Calculated properties

Within optB88-vdW//r2SCAN+rVV10, bis(ethylcyclopentadienyl)ruthenium adsorbed on a full inhibitor layer of aniline (bound by aniline → C6H6N* + H*; 1.7 per nm²) on adsorbate-free amorphous HfO2 (slab cell with a surface area of 1.19 nm²) (remark: not checked against measurements; crowded by its periodic images; one patch of a glass that a learned potential made) is found to have an adsorption energy of the intact molecule, negative when bound of -1.21 eV. Within transition-state theory on rev-vdW-DF2//r2SCAN+rVV10, the reaction O-H* + Ru(EtCp)(NC4H4) → O-Ru(EtCp)* + pyrrole (Ru(EtCp)(NC4H4) = (ethylcyclopentadienyl)(pyrrolyl)ruthenium) at a full inhibitor layer of (dimethylamino)trimethylsilane (bound by SiMe3(NMe2) + H* → SiC3H9* + C2H7N; 2.8 per nm²), less one molecule per cell, on amorphous SiO2 with 4.1 OH/nm² (supercell area 1.45 nm², p_gas = 10 Pa) (remark: not checked against measurements; one patch of a glass that a learned potential made; the slab has a lower form; with estimated vibrations) is found to have an Arrhenius desorption energy E_des of the gaseous product, T = 250 °C of 1.03 eV and a log10[k_des(product) (s⁻¹)] at 250 °C of 7.8. Within optB88-vdW//r2SCAN+rVV10, bis(ethylcyclopentadienyl)ruthenium adsorbed on a full inhibitor layer of methanesulfonic acid (bound by MeSO3H → CH3SO3* + ½ H2; 5.6 per nm²) on bare TiN(100) (1.78 nm² cell) (remark: not checked against measurements) is found to have an adsorption energy of the intact molecule, negative when bound of -0.86 eV. MoOCl4 adsorbed on a full inhibitor layer of butanethiol (bound by BuSH → C4H9S* + ½ H2; 6.1 per nm²) on bare W(110) (1.48 nm² cell) was studied in r2SCAN+rVV10 (remark: not checked against measurements; the adsorbed precursor is ionized, so this holds only at about one per cell), where its adsorption energy of the intact molecule, negative when bound equals -1.84 eV. Within optB88-vdW//r2SCAN+rVV10, the reaction Ru(acac)3 → C15H20O6Ru* + H* (by C-H scission; Ru(acac)3 = tris(acetylacetonato)ruthenium) at a full inhibitor layer of acetic acid (bound by AcOH → C2H3O2* + ½ H2; 7.6 per nm²) on bare Ru(0001) surface (slab cell with a surface area of 1.57 nm²) (remark: not checked against measurements; a higher saddle may lie on the way; the inhibitors move aside, over an unknown barrier) is found to have a transition-state energy relative to the separated reactants of 2.01 eV, an Ea from the adsorbed state of 2.89 eV and a ΔE‡ shift of the TS level by the inhibitor (inhibited − uninhibited, best site on each) of 4.73 eV.